Calculated properties

Co₂AgAl (11-20) surface in No. 187, 5.3-Å-thick slab | PBEsol+DMFT | largest screened d-shell local moment in the paramagnetic phase: 1.362 Bohr magnetons | largest unscreened (instantaneous) d-shell local moment: 1.738 Bohr magnetons | quasi-particle mass in units of the bare band mass: 4.424
Ti3SiO in Cmcm, N substituting for O, 1 in 6 | PBEsol+DMFT | largest screened d-shell local moment in the paramagnetic phase: 0.118 Bohr magnetons | largest unscreened (instantaneous) d-shell local moment: 1.615 Bohr magnetons
wolframite-type nickel molybdate in No. 13, Ca replacing Mo (Ca_Mo), with 12.5% calcium | PBEsol+DMFT (remark: not the ground state) | largest screened d-shell local moment in the paramagnetic phase: 1.790 Bohr magnetons | largest unscreened (instantaneous) d-shell local moment: 1.856 Bohr magnetons
RhPO5 in C2/c | PBEsol+DMFT | largest screened d-shell local moment in the paramagnetic phase: 0.427 Bohr magnetons | largest unscreened (instantaneous) d-shell local moment: 1.493 Bohr magnetons
RuIr3Co in C2/m, (100) surface, 9.7 Å film | PBEsol+DMFT | largest screened d-shell local moment in the paramagnetic phase: 0.917 Bohr magnetons | largest unscreened (instantaneous) d-shell local moment: 1.692 Bohr magnetons | quasi-particle mass in units of the bare band mass: 1.576
Fe₂IrZn in No. 65, neutral Zn vacancy (V_Zn), calculated in a cell of 32 atoms | PBEsol+DMFT | largest screened d-shell local moment in the paramagnetic phase: 2.083 Bohr magnetons | largest unscreened (instantaneous) d-shell local moment: 2.483 Bohr magnetons
Ba₂ZrMnO₆ in No. 225 | PBEsol+DMFT (remark: not the ground state) | largest screened d-shell local moment in the paramagnetic phase: 2.971 Bohr magnetons | largest unscreened (instantaneous) d-shell local moment: 3.171 Bohr magnetons
NiAuIn₂ (11-20) surface in No. 164, 4.2-Å-thick slab | PBEsol+DMFT | largest screened d-shell local moment in the paramagnetic phase: 0.086 Bohr magnetons | largest unscreened (instantaneous) d-shell local moment: 0.952 Bohr magnetons | quasi-particle mass in units of the bare band mass: 1.212
MnFe₉Co₂ in No. 123, Cr replacing Fe (Cr_Fe) (site 4 of 4), 1/18 substitution | PBEsol+DMFT | largest screened d-shell local moment in the paramagnetic phase: 1.908 Bohr magnetons | largest unscreened (instantaneous) d-shell local moment: 2.602 Bohr magnetons
L12 CrPt3 in Pm-3m | PBEsol+DMFT | largest screened d-shell local moment in the paramagnetic phase: 3.499 Bohr magnetons | largest unscreened (instantaneous) d-shell local moment: 3.748 Bohr magnetons
VSn₂TaTe₂Se₆ in No. 6 | PBEsol+DMFT | largest screened d-shell local moment in the paramagnetic phase: 1.558 Bohr magnetons | largest unscreened (instantaneous) d-shell local moment: 2.268 Bohr magnetons | quasi-particle mass in units of the bare band mass: 1.870
Fe₂Co₃ in No. 139 | PBEsol+DMFT | largest screened d-shell local moment in the paramagnetic phase: 2.246 Bohr magnetons | largest unscreened (instantaneous) d-shell local moment: 2.579 Bohr magnetons
AuTlS₂ in No. 127, Ni replacing Au (Ni_Au), 1/8 substitution | PBEsol+DMFT | largest screened d-shell local moment in the paramagnetic phase: 0.028 Bohr magnetons | largest unscreened (instantaneous) d-shell local moment: 0.848 Bohr magnetons
MnPdP in No. 129, neutral Mn vacancy (V_Mn), calculated in a cell of 24 atoms | PBEsol+DMFT | largest screened d-shell local moment in the paramagnetic phase: 1.840 Bohr magnetons | largest unscreened (instantaneous) d-shell local moment: 2.542 Bohr magnetons
Ti₂CrTa₃C₆ in No. 12 | PBEsol+DMFT | largest screened d-shell local moment in the paramagnetic phase: 1.143 Bohr magnetons | largest unscreened (instantaneous) d-shell local moment: 2.164 Bohr magnetons
manganese distannide in No. 140, Ca replacing Mn (Ca_Mn), with 25% calcium | PBEsol+DMFT | largest screened d-shell local moment in the paramagnetic phase: 3.270 Bohr magnetons | largest unscreened (instantaneous) d-shell local moment: 3.446 Bohr magnetons
Sr₃VN₃ in No. 63 | PBEsol+DMFT | largest screened d-shell local moment in the paramagnetic phase: 0.059 Bohr magnetons | largest unscreened (instantaneous) d-shell local moment: 1.529 Bohr magnetons
Cu₂Cr₃SbS₈ in No. 166, Zn replacing Cu (Zn_Cu), 1/4 substitution | PBEsol+DMFT | largest screened d-shell local moment in the paramagnetic phase: 2.951 Bohr magnetons | largest unscreened (instantaneous) d-shell local moment: 3.207 Bohr magnetons
TaNb4CN4 in I4mm, (110) surface, 6.6 Å film | PBEsol+DMFT | largest screened d-shell local moment in the paramagnetic phase: 0.131 Bohr magnetons | largest unscreened (instantaneous) d-shell local moment: 1.645 Bohr magnetons | quasi-particle mass in units of the bare band mass: 1.085
tetragonal silver thiogallate, Ru replacing Ga (Ru_Ga), 1/10 substitution | PBEsol+DMFT | largest screened d-shell local moment in the paramagnetic phase: 0.794 Bohr magnetons | largest unscreened (instantaneous) d-shell local moment: 1.532 Bohr magnetons
Ti₄CO₅ in No. 2 | PBEsol+DMFT | largest screened d-shell local moment in the paramagnetic phase: 0.112 Bohr magnetons | largest unscreened (instantaneous) d-shell local moment: 1.390 Bohr magnetons
Ti₃In₂, (10-11)-oriented slab, ~8 Å thick ({411} of the parent cubic lattice), outermost In replaced by Tl | PBEsol+DMFT | largest screened d-shell local moment in the paramagnetic phase: 0.627 Bohr magnetons | largest unscreened (instantaneous) d-shell local moment: 1.765 Bohr magnetons | quasi-particle mass in units of the bare band mass: 1.467
TiFe₂Al in No. 123 | PBEsol+DMFT | largest screened d-shell local moment in the paramagnetic phase: 0.402 Bohr magnetons | largest unscreened (instantaneous) d-shell local moment: 1.701 Bohr magnetons
AgNi₂GaF₈ (010) surface in No. 65, 10.1-Å-thick slab | PBEsol+DMFT | largest screened d-shell local moment in the paramagnetic phase: 1.943 Bohr magnetons | largest unscreened (instantaneous) d-shell local moment: 1.958 Bohr magnetons
CoPdNi4 in P4mm | PBEsol+DMFT | largest screened d-shell local moment in the paramagnetic phase: 1.535 Bohr magnetons | largest unscreened (instantaneous) d-shell local moment: 1.855 Bohr magnetons | quasi-particle mass in units of the bare band mass: 2.960
Mg₂VBr₆ in No. 12 | PBEsol+DMFT | largest screened d-shell local moment in the paramagnetic phase: 2.989 Bohr magnetons | largest unscreened (instantaneous) d-shell local moment: 3.073 Bohr magnetons
1:2 ordered perovskite barium cobalt tantalate, neutral Ba vacancy (V_Ba) (site 1 of 2), calculated in a cell of 30 atoms | PBEsol+DMFT | largest screened d-shell local moment in the paramagnetic phase: 3.732 Bohr magnetons | largest unscreened (instantaneous) d-shell local moment: 3.764 Bohr magnetons
RuRh₂Co₂ in No. 156, Au replacing Co (Au_Co) (next to 9 Co and 3 Rh), with 25% gold | PBEsol+DMFT | largest screened d-shell local moment in the paramagnetic phase: 1.154 Bohr magnetons | largest unscreened (instantaneous) d-shell local moment: 1.742 Bohr magnetons
Ti₂MnFe (110) surface in No. 123, 6.2-Å-thick slab | PBEsol+DMFT | largest screened d-shell local moment in the paramagnetic phase: 1.899 Bohr magnetons | largest unscreened (instantaneous) d-shell local moment: 2.612 Bohr magnetons | quasi-particle mass in units of the bare band mass: 2.379
MgMo₂Si₂ in No. 127 | PBEsol+DMFT | largest screened d-shell local moment in the paramagnetic phase: 0.057 Bohr magnetons | largest unscreened (instantaneous) d-shell local moment: 1.679 Bohr magnetons | quasi-particle mass in units of the bare band mass: 1.092
Nb₃Pd (010) surface in No. 65, 8.7-Å-thick slab | PBEsol+DMFT | largest screened d-shell local moment in the paramagnetic phase: 0.253 Bohr magnetons | largest unscreened (instantaneous) d-shell local moment: 1.812 Bohr magnetons | quasi-particle mass in units of the bare band mass: 1.152
D019 Ti₃Sn | PBEsol+DMFT | largest screened d-shell local moment in the paramagnetic phase: 0.265 Bohr magnetons | largest unscreened (instantaneous) d-shell local moment: 1.692 Bohr magnetons